Simulation summary

Compound & Symmetry & Functional & Magnetic moment [μB/atom] \\
\hline
FeNiPt & Cmcm & PBEsol & 1.35 \\